Calculated properties

| crystal | symmetry | system | functional | remark | result |
|---|---|---|---|---|---|
| rhombohedral Bi2Se3 | R-3m | Rh on Bi's site | HSE06 hybrid DFT | this method missed its lab check | only stable charge state q 0.00 e |
| reaction Ta((CH3)3CN)* → Ta* + (CH3)3CN* on Al-terminated Al3Ta(110) precovered with 17.2 Al per nm² | - | slab area 1.4 × 10⁻¹⁴ cm² per cell | harmonic transition-state theory on rev-vdW-DF2 | this method missed its lab check on clean surfaces' barriers; the surface itself rearranges; an adsorbed state may be short-lived; the barrier may be far too high, as the path may not begin at the reactant's lowest pose; a lower path, on which other bonds change too, may exist; only an estimate, as no saddle converged | common logarithm of the rate constant of the back reaction in s⁻¹ per site, at 300 °C and unit coverages -5.1 |
| bare (111)-oriented gold surface | - | ordered monolayer of the carboxylic acid C11H5F17O2 (R-COOH → RCOO* + ½ H2, R = 1H,1H,2H,2H-perfluorodecyl), 2.75 molecules per square nanometre, with 1 in the computational cell | optB88-vdW on rev-vdW-DF2 geometries | this kind of calculation missed its lab check; such changes were mostly too negative; noisy by about 0.05 eV; without the herringbone reconstruction | ΔWF upon coating 0.25 eV |
| YAG (Y3Al5O12) | Ia-3d | Nb on Y's site | G0W0 from r²SCAN + r²SCAN relaxation energies | less sure for a partly filled d or f shell; the host's gap may be too narrow; not converged with the cell's size; not checked against measurements | charge-state transition level (2+/+) referenced to the VBM 3.11 eV |
| Al-terminated Ni₂Al₃(101̄1) with adsorbed AlH(acac) | - | acac: acetylacetonate | rev-vdW-DF2 | this method missed its lab check | ΔEf [Al(s), CH₄(g), H₂O(g), H₂(g) reference] 1.64 eV |
| h-BN | P6₃/mmc | Be_B-Hᵢ, experimental lattice parameters, charge state 0, Cs symmetry | r2SCAN meta-GGA | - | bond length r(H–N) in the defect centre 1.029 angstrom; H···N distance from the defect H atom to the nearest acceptor it points toward 2.38 angstrom; total magnetic moment (spin contribution) 0 μB |
| a-SiO₂-coated a-InGaZnO₄ | - | Ga atom (bonded to 4 O at 1.86 to 2.02 Å and 1 F at 1.97 Å; bonded to the added F; 2.4 Å into the amorphous InGaZnO4 from the interface) at an O vacancy with added H and F (charge +2; 2.9 Å into the amorphous InGaZnO4 from the interface) in a stack | HSE06 ΔSCF | atoms' shifts narrowly missed their lab check; one small model of the interface; includes a wider rearrangement of the stack | ΔBE (Ga 2p, same atom, with defect minus without) 0.93 eV |
| alpha-Al2O3 | R-3c | Ga on Al's site next to N on O's site, charge +3, C1 symmetry | RPBE at r²SCAN's lattice | - | mean N–O distance (defect N to 2 O neighbours) 1.506 angstrom |
| beta-Ga2O3 | C2/m | Si on Ga's site next to Zn on Ga's site, charge +1, spin 1/2, on the Ga site with 4 O at a mean 1.84 Å and the Ga site with 4 O at a mean 1.84 Å, about C1 symmetry, nucleus: Ga with 4 O at 1.81 to 1.91 Å, 1.91 Å from the atom with the most spin | PBEsol on HSE06 geometries | - | ⁶⁹Ga quadrupole coupling constant 23.6 MHz; atomic spin population (Voronoi partitioning) -0.003 electrons |
| Al(CH₃)₃* → Al(CH₃)₂* + CH₃* on the Al/Rh-terminated RhAl(110) surface with 15.8 preadsorbed Al atoms/nm² | - | slab area 1.01 × 10⁻¹⁴ cm² per cell | harmonic transition-state theory on r²SCAN+rVV10//rev-vdW-DF2 | the same calculation in rev-vdW-DF2 missed its lab check on clean surfaces' barriers; the surface itself rearranges | log10(k1/s⁻¹), forward step, T = 200 °C 11.7; log10(k1/s⁻¹), forward step, T = 300 °C 11.9; log10(k1/s⁻¹), forward step, T = 400 °C 12.1; common logarithm of the rate constant of the back reaction in s⁻¹ per site, at 300 °C and unit coverages 10.2; log10 of the reaction probability per incident gas molecule at 300 °C 0.0 |
| m-ZrO₂ | - | N_O-Si_Zr, charge +2, spin 1/2, on the O site with 3 Zr at a mean 2.09 Å, about C1 symmetry, nucleus: Zr with 6 O at 2.05 to 2.28 Å and 1 N at 2.24 Å, 2.24 Å from the atom with the most spin | DD-PBE0 on HSE06 geometries | the isotropic part is numerically unsure by about 3 MHz; the isotropic part lacks core polarization | isotropic ⁹¹Zr HFCC 5.80 MHz |
| ordered Mg₀.₇₅Cd₀.₂₅Te | P4̄3m | Tiᵢ, alloy with an ordered atomic arrangement | DD-RSH-CAM | - | distance between Ti and its nearest neighbor Te in the +2 charge state 3.06 angstrom; distance between Ti and its nearest neighbor Cd in the +1 charge state 2.97 angstrom; distance between Ti and its nearest neighbor Cd in the 0 charge state 2.75 angstrom |
| quartz (SiO₂) | P3₂21 | Bᵢ, spin-polarized, total moment 1 μB at charge state 0 and 0 μB at charge state -1, not the lowest-energy structure but a metastable one at charge state -1 | HSE06 hybrid DFT | one charge is never the lowest (negative U) | mass-weighted displacement ΔQ between charge states 0 and -1 6.88 amu^½ Å; max. atomic displacement, 0/-1 0.75 angstrom |
| AlN in the NaCl (B1) structure containing 4.17% lithium and 4.17% tantalum on the metal sites | - | 0 GPa, Al₄₄Li₂Ta₂N₄₈ quasirandom supercell, single configuration | r²SCAN+rVV10 | not checked against measurements | cell length a 4.065 angstrom |
| CoCp(CO)2 adsorbed on bare bixbyite In2O3(111) | - | associative (non-dissociative) adsorption at 0.56 nm⁻² | ωB97M-V//r²SCAN+rVV10 | not checked against measurements | Ead (negative values indicate attraction to the surface) -1.19 eV |
| extra Si atom at an interstitial site near the SiO₂/Si₃N₄ interface | - | 1.8 Å into the amorphous SiO2 from interface 1, bonded to 1 N + 2 O + 1 Si at charge +2, bonded to 2 O + 2 Si at charge 0 | HSE06 hybrid DFT | one site in one model; a metastable level; includes a wider rearrangement of the stack; the defect moves or rebonds away from this site; not converged with the cell's size; this method missed its lab check | (+2/+1) charge transition level above the a-Si₃N₄ VBM 1.96 eV; thermodynamic transition level (+2/+1), energy below the conduction band minimum of amorphous Si₃N₄ 2.48 eV; (+2/+1) charge transition level above the a-SiO₂ VBM 4.37 eV; thermodynamic transition level (+2/+1), energy below the conduction band minimum of amorphous SiO₂ 3.10 eV |